DFT results

crystal & case & functional & remark & result \\
\hline
Al(CH₃)₃ on Al/Ni-terminated NiAl(110) with preadsorbed acac (2.4 nm⁻²) & 1.64 nm² cell, acac: acetylacetonate & RPBE//rev-vdW-DF2 & the same calculation in rev-vdW-DF2 missed its lab check on clean surfaces & adsorption energy E_ads (negative = bound) 1.23 eV \\
A-type lanthana & Si atom occupying a La lattice site (Si_La), lowest-energy configuration for each charge state & hybrid DFT (HSE06) & not checked against measurements & (+/−) level relative to the valence band maximum 4.70 eV; pressure coefficient of ε(+1/-1) − E_V 21 meV/GPa; rate of change with pressure of E_C − E_T for the (+1/-1) level -16 meV/GPa \\
magnesium-doped wurtzite ZnO, 25% of cation sites, column-ordered along the c direction & no applied stress, Zn₃₆Mg₁₂O₄₈ supercell, polarization reversed uniformly by way of the layered hexagonal phase & DFT (PBEsol) & the same calculation in r2SCAN+rVV10 missed its lab check; real films switch at far lower fields & forward-switching intrinsic E_c, from the steepest gradient of the energy–polarization path 16.0 MV/cm; intrinsic E_c from the steepest slope of the path (backward) 16.0 MV/cm \\
tetragonal zirconium dioxide & Ag atom occupying a Zr lattice site (Ag_Zr) & r2SCAN with HSE06 band edges & - & no-phonon line energy for electron trapping by the defect in charge state -2 3.07 eV; E_rel (e⁻ capture at q = -2) 1.14 eV; mean energy of the phonons coupled to electron capture by a center of charge -2 53 meV; Huang–Rhys factor S (lower bound, electron capture, q = -2) 21.4; classical activation energy for non-radiative electron capture by a centre of charge -2 0.81 eV; photoluminescence linewidth at 300 K for recombination of a conduction-band electron with the defect in charge state -2 0.66 eV \\
CH₃OH* → CH₃O* + H* on Ni(111) & - & rev-vdW-DF2 & - & breaking O-H bond distance at the TS 1.31 Å; magnitude of the imaginary vibrational wavenumber at the saddle point, slab kept rigid 1272 cm⁻¹; net QTAIM charge on the adsorbate in the transition state -0.29 e; E_ZPE(TS) − E_ZPE(IS) -0.22 eV \\
Mo interstitial in a-HfAl₂O₅ & +2 charge state, Fermi level at the middle of the gap, averaged over supercells using the most stable site in each & HSE06 on r2SCAN geometries & not checked against measurements; a learned potential made the glass; the glass settled further in some cells & solution energy relative to a free molybdenum atom -3.48 eV \\
In-Zn-O in the amorphous phase (In:Zn at. ratio 1:2) & Zn atom (bonded to 4 O; 3.30 Å from the defect) at an O vacancy (charge 0; the missing O was bonded to 2 In and 3 Zn; nearest metals Zn at 2.0 Å, In at 2.0 Å, Zn at 2.1 Å, In at 2.2 Å and Zn at 2.5 Å) & LAK on r2SCAN geometries & such values missed their lab check; a learned potential made the glass; it may ionize in a larger cell & C_Q(⁶⁷Zn) -22.0 MHz \\
the reaction ScCp2Cl* + Al(CH3)3* → ScCp2* + Al(CH3)3Cl* on Al/Sc-terminated Al3Sc(111) & - & r2SCAN+rVV10//rev-vdW-DF2 & the same calculation in rev-vdW-DF2 missed its lab check; a lower path, on which other bonds change too, may exist; only an estimate, as no saddle converged & ΔE‡ from the separately adsorbed reactants 0.69 eV \\
vanadium-on-platinum defect in a suspended monolayer of 1T-PtSe₂ & - & rev-vdW-DF2 & a lower bound, as the guest's own compounds aren't counted; not checked against measurements & formation energy at q = 0 under platinum-rich conditions with body-centered cubic vanadium as the V source -0.32 eV; formation energy at q = 0 under selenium-rich conditions with body-centered cubic vanadium as the V source -1.20 eV \\
isolated neutral B–Au diatomic system & lowest-lying state found, central collision (b = 0), energy in the centre-of-mass frame & scalar-relativistic PBE0 & not checked against measurements & minimum approach distance at an energy of 1 eV 1.435 Å; minimum approach distance at an energy of 3 eV 1.374 Å; minimum approach distance at an energy of 10 eV 1.241 Å; minimum approach distance at an energy of 30 eV 1.062 Å; minimum approach distance at an energy of 100 eV 0.838 Å; minimum approach distance at an energy of 300 eV 0.634 Å \\
short-circuited W(110)/Pca2_1-Hf₀.₅Zr₀.₅O₂(001)/W(110) heterostructure & 8 cation planes thick, ordered alloy, bcc W strained to fit the film, abrupt single-domain model, polarization counted from cubic fluorite, with 1 O removed for each outermost cation at its top interface, polarized away from the top interface & PBEsol with a finer k-mesh on r2SCAN+rVV10 geometries & not checked against measurements; includes any change in the interface's reconstruction & energy relative to the stoichiometric interface (O₂ reference at 0 K, uncorrected) 4.25 eV per O removed \\
gaseous SiF2(OMe) & name: difluoro(methoxo)silicon & binary-encounter-Bethe (BEB) theory on Hartree-Fock orbitals with an ωB97M-V threshold & not checked against measurements & total electron impact ionisation cross-section at 10 eV 0.0566 Å²; total electron impact ionisation cross-section at 12 eV 0.216 Å²; total electron impact ionisation cross-section at 15 eV 0.552 Å²; total electron impact ionisation cross-section at 20 eV 1.58 Å²; total electron impact ionisation cross-section at 30 eV 4.15 Å²; total electron impact ionisation cross-section at 50 eV 6.81 Å² \\
clean (100)-oriented TiN surface & reaction toluidine → C7H8N* + H* (by N-H scission, with the H going to the surface's N; toluidine = p-toluidine), cell footprint 1.16 nm², gas pressure set to 10 Pa & transition-state theory on r2SCAN+rVV10 & this method missed its lab check on sticking probabilities; with estimated vibrations & log10 of the pre-exponential factor for the reaction from the adsorbed state in s⁻¹ at 250 °C 13.2; log k (base 10, k in s⁻¹) for the surface reaction from the adsorbed state at 250 °C 5.9 \\
the gas-phase dissociative ionization e⁻ + AlMe(NEt2) → AlMe⁺ + NEt2 + 2 e⁻ & - & CCSD(T)//ωB97X-D3(BJ) & not checked against measurements & thermodynamic energy threshold E_thr at 0 K 10.21 eV \\
H-covered Ge(111) surface & band of the wag of AsH2 bonded to Ge (one mode per cell) at the reacting site after the step AsH3(g) + H* → AsH2* + H2(g) (at a surface Ge atom), slab model with a cell area of 1.2 nm² & rev-vdW-DF2 & the product may have lower forms & band position (harmonic approximation) 564 cm⁻¹ \\
amorphous In-Ga oxide (In:Ga = 3:1) & Ga atom (bonded to 4 O; to 5 O without the defect; 2.25 Å from the defect) at an O vacancy holding one H (charge +1; as H on metal; the missing O was bonded to 2 In and 2 Ga; nearest metals Ga at 2.0 Å, In at 2.1 Å, Ga at 2.3 Å, In at 2.7 Å and Ga at 3.3 Å) & LAK on r2SCAN geometries & such values missed their lab check; a learned potential made the glass & gallium-71 quadrupolar coupling C_Q 35.7 MHz \\